DFT results

| formula | system | functional | remark | median Ea for diffusion (highest transition state on the easiest route through the glass vs. the most stable site, n = 5 cells) [eV] |
|---|---|---|---|---|
| MgAl2O4 with an amorphous structure | one N2 molecule | rev-vdW-DF2 on r2SCAN+rVV10 geometries | not checked against measurements; a learned potential made the glass; in some cells a lower path may be missing, or the gas is partly an ion, which semilocal DFT favours, or what the saddle joins is unconfirmed, or the top is approximate, as no saddle converged | 2.90 |